DFT results

## gaseous Sc(NH2)⁺, doublet, cation of: amidoscandium
ωB97X-D3(BJ) results
d(Sc–N): 1.922 angstrom

## gaseous Sc(hmds)3, hmds: bis(trimethylsilyl)amido
PBE0-D3(BJ) results
Sc-N bond distance, center to ligand: 2.034 angstrom
q_IAO of the central Sc: 1.35 e
net Bader charge on the Sc center: 2.02 e

## the transition state in the aqueous cleavage of the Sc-N bond of Sc(OH)2(H2O)-NHSc(OH)2(H2O) (a cluster model of ScN) by OH⁻, 3 further explicit waters, etchant at 1 mol/L, hydrolysis; at this point: Sc-N breaks and H transfer
B3LYP-D4/C-PCM results
scandium–nitrogen separation along the bond to the leaving group: 2.847 angstrom
imaginary frequency magnitude: 148 cm⁻¹